near-interface S vacancy complexed with 2 F atoms at a-HfO2/monolayer WS2, 1L-WS2 side of interface 1, defect-interface separation 1.5 Å by TASK (remark: one site in one model; a metastable level in HSE06; includes a wider rearrangement of the stack; involves a charge at which the stack's own anions bond to each other; the same calculation in HSE06 missed its lab check) → transition level above valence band of monolayer WS2 (+2/+1) 0.36 eV